First-principles data

B3LYP-D4/C-PCM with no outer waters run on [Si(C6H4O2)3]²⁻ in aqueous solution, octahedral, singlet, ligand bound by 6 phenolic O; ligand, in any protonation state: catecholate finished: E_ZPE = 696.4 kJ/mol, Si coordination number = 6